DFT results

When ordered Mg₀.₂Zn₀.₈S (space group I4̄, tetragonal) (temperature: 600, bands: hse06, carriers: electrons, doping: 19) is calculated with phonons at Γ and the response to a field (r²SCAN+rVV10), the low-frequency dielectric constant used as input to AMSET is 7.9 and the effective polar-mode energy Epo is 44 meV.
When SnAg₂BaS₄ (space group I222, orthorhombic) is calculated with phonons at Γ and the response to a field (r²SCAN+rVV10), the low-frequency dielectric constant used as input to AMSET is 11.5 and the effective polar-mode energy Epo is 23 meV.